Computed values

* an extra Zr atom in amorphous Ti35Al15N50, relaxed from the largest voids, mean over sites: DFT (r2SCAN) (remark: this method missed its lab check; a learned potential made the glass; the glass settled further at some sites; single hops understate the barrier to diffusion) lowest barrier for a single hop 2.00 eV
* amorphous InZnO_x (In/Zn = 2/1), O atom (of those within 4 Å) whose 1s level changes most at an O vacancy holding one H (charge +1): r2SCAN ΔSCF (remark: not checked against measurements; a learned potential made the glass; without the cell's charged background, about 0.2 eV higher per unit of positive charge; some sites aren't minima in HSE06; some sites include a lasting rearrangement of the glass) O 1s BE shift vs. the defect-free film's O mean (average of 24 sites) 0.17 eV, O 1s chemical shift with respect to the average O 1s binding energy in the defect-free film, lowest of 24 sites -0.55 eV, O 1s BE shift vs. the defect-free film's O mean (highest of 24 sites) 0.71 eV, mean O 1s core-level binding-energy shift over the 6 sites bonded to 3 In (relative to the O mean in the defect-free film) -0.04 eV, ΔBE(O 1s) vs. the defect-free film's O mean, avg. of the 6 sites bonded to 3 In + 1 Zn 0.35 eV, mean O 1s core-level binding-energy shift over the 7 sites bonded to 4 In (relative to the O mean in the defect-free film) 0.34 eV
* 4H-CSi (space group P6_3mc), Al_Si-Si_C pair, on the quasi-cubic site of C and the quasi-cubic site of Si, net spin 0 μB at charge +1 and 1 μB at charge 0: r2SCAN + one-dimensional multiphonon theory with HSE06 coupling (remark: such values missed their lab check badly, and real capture can be far faster) hole-capture cross section of the 0 charge state at 300 K, direct multiphonon process 7e-17 cm²
* OH adsorbed on the silicon-terminated (112) face of tetragonal WSi2 already covered with 14.5 oxygen atoms per square nanometer, simulation cell of 1.24 nm² in the surface plane: rev-vdW-DF2 (remark: this method missed its lab check on clean surfaces; the surface itself rearranges; the layer rearranges into a higher form than its reference, and a lower one may exist; the layer has a lower arrangement that the search missed; may include a further rebuilding of the surface) formation energy (reference species: H2O(g), H2(g)) -1.80 eV, ΔE_ads relative to the clean surface (positive = weaker adsorption) -0.41 eV
* Si-Ge bond breaking by H2O, with assistance from NH3, in the water-solvated SiH(OH)2-GeH3 cluster model of SiGe, explicit solvation by 3 further H2O, 1 mol dm⁻³ etchant, by an associative mechanism: r2SCAN-D4/SMD//B3LYP-D4 (remark: this method missed its lab check; the change with temperature is unreliable; ωB97M-V's barriers for Ge and SiGe are far above those from measured etch rates) log10 k (Eyring, per bond, k in s⁻¹, 80 °C, 1 M etchant) 4.7
* α-cristobalite SiO2(101) with 4.9 single silanols per nm², reaction O-SiHCl2* + H2O2 → O-SiCl2(OH)* + H2O (oxidant's insertion; following O-H* + SiHCl3 → O-SiHCl2* + HCl; the grafted Si is bonded to one O of the surface), 1.63 nm² cell: transition-state theory on HSE06-D3(BJ)//r2SCAN+rVV10 (remark: not checked against measurements; a lower path may exist) log_10 k(300 °C) for barrier crossing by the adsorbed reactant (k in s⁻¹) 1.1, log_10 k(400 °C) for barrier crossing by the adsorbed reactant (k in s⁻¹) 2.7
* IGZO (InGaZnO4) (space group P2/m, monoclinic), technetium substituting for gallium, Ga and Zn ordered in rows, charge +1, spin 3/2, about Cs symmetry, nucleus: Zn with 4 O at 1.96 to 2.02 Å, 3.41 Å from the atom with the most spin, mean of 2 alike: PBEsol on HSE06 geometries ⁶⁷Zn quadrupolar coupling constant CQ 11.4 MHz, ∫(ρ↑ − ρ↓) dV over the atom's Voronoi cell 0.010 electrons
* isolated In adatom at the B-type step (triangular microfacet) on Pt(111): transition-state theory on RPBE with PBEsol's prefactor (remark: the same calculation in r2SCAN+rVV10 missed its lab check on barriers; the program warned about an electronic state; the prefactor is assumed, and may be tenfold off) exchange rate per path for step descent at 25 °C 0.018 s⁻¹, exchange rate per path for step descent at 100 °C 11 s⁻¹, exchange rate per path for step descent at 250 °C 17000 s⁻¹, exchange rate per path for step descent at 400 °C 1e+06 s⁻¹
* reactant complex (RC) for the ligand-exchange reaction WO(C2H5)F3 + Zn(C2H5)2 → WO(C2H5)2F2 + Zn(C2H5)F in the gas phase, in the singlet electronic state: ωB97X-D3(BJ) W–F distance (bond broken in the reaction) 1.90 Å, Mayer bond order of the W–F bond broken in the reaction 0.84, Zn–C distance (bond broken in the reaction) 1.97 Å, Mayer bond order of the Zn–C bond broken in the reaction 0.89, W–C separation for the bond created by the reaction 3.31 Å, W-C MBO (bond formed on reaction) 0.10
* GaN (space group F-43m), in shear on (111) along [11-2], other stresses relaxed: RPBE true shear stress at a shear strain of 1.4% 1.01 GPa, true shear stress at a shear strain of 3.5% 2.42 GPa, true shear stress at a shear strain of 7% 4.52 GPa, true shear stress at a shear strain of 10.5% 6.30 GPa, true shear stress at a shear strain of 14% 7.80 GPa, true shear stress at a shear strain of 17.5% 9.09 GPa
* Ni/Si-terminated NiSi(111) with one Si atom 0.3 Å below the surface replaced by Rh, off-site relaxation of Rh, indices for a cell with b < a < c: r2SCAN+rVV10 on rescaled rev-vdW-DF2 geometries (remark: the same calculation in rev-vdW-DF2 missed its lab check on pure metals; a host atom moved far off its site) formation energy of substitutional Rh on the Si site (referenced to the elemental solids) 0.84 eV, E_seg (vs. equivalent site 4.9 Å deep, negative when this site is preferred) -0.93 eV
* decomposition of surface-bound CH3OH to surface-bound CH3O and H on Ru(0001) with 5.9 coadsorbed CO per nm², simulation cell of 1.02 nm² in the surface plane: RPBE//rev-vdW-DF2 (remark: not checked against measurements) reaction energy with each species adsorbed separately -0.20 eV